Calculated properties

Compound; Space group; Method; Remark; Highest Γ-point phonon frequency [cm⁻¹]
V3Hg; Pm-3n; HISS; "doubtful; without LO-TO splitting"; 298